A (0001)-oriented surface of Al$_{2}$Li$_{3}$ (space group R$\bar{3}$m, #166) (9.4 Å thick) was studied in DFT-r2SCAN, where its work function equals 4.24 eV. Within PBE+D3(BJ), a sheet of TiGePTe2 (space group R3m) (1 layer) (remark: doubtful) is found to have a work function of 4.84 eV.